Computed values

1. Ge2SbAsTe5 (space group P3m1, no. 156), (0001) in-plane biaxial strain of -0.8%: LDA (remark: doubtful: the gap is so narrow that the bands may be crossed or inverted) calculated smallest direct gap 0.243 eV